First-principles data

Task: estimate the HSE06 at r2SCAN's lattice result for a nitrogen-on-boron antisite defect in cubic boron nitride (q = -1, point group Cs).
Answer: mean N–N distance (defect N to 2 neighbours) 1.437 angstrom